| formula | space group | system | functional | remark | result |
|---|---|---|---|---|---|
| C16H4Br4N4 | P-1 | +2.4% biaxial strain in the (100) plane | rVV10 | - | atomic volume 13.7 Å^3/atom |
| PtTa2S2Se4 | P3m1 | fixed HfTa2S2Se4 cell | r2SCAN+D3(BJ) | - | DOS within ~0.2 eV of EF 0.721 states/eV per atom |
| Sc2Ni2Zn | Immm | - | PBEsol+DMFT | - | calculated bandgap energy 0.00 eV |
| Ag2HgSnSe3Te | Cm | - | PBEsol+D3 | doubtful: it includes the strain energy of another functional's geometry | enthalpy of formation -0.15 eV atom⁻¹ |
| BeK2F4 | I-42m | - | r²SCAN | - | density ρ 2.251 g cm⁻³; mean nearest-neighbour distance 1.847 angstrom; unit-cell parameter a 6.191 angstrom; unit-cell edge length c 6.283 angstrom; avg. NN distance at the K site (4 neighbors) 2.548 angstrom |
| MnP-type MoAs | Pnma | ε_biax = +2% in the (001) plane, all other strains zero | HSE06 | - | DOS within ~0.2 eV of EF 0.383 states/eV per atom; energy difference ΔE with respect to the unstrained lattice 15.41 meV atom⁻¹; half-trace of the in-plane stress tensor (compression negative) 7.248 GPa |
| Co4Cu5 | I4/mmm | - | MACE-MPA-0 (machine-learned potential) | without LO-TO splitting | highest phonon wavenumber at q = 0 (without LO–TO splitting) 216 cm^-1 |
| Pd2CuGa | P4/mmm | - | r²SCAN | - | density ρ 10.45 g cm⁻³; mean nearest-neighbour distance 2.640 angstrom; unit-cell parameter a 3.983 angstrom; unit-cell edge length c 3.466 angstrom; avg. NN distance at the Pd site (12 neighbors) 2.699 angstrom |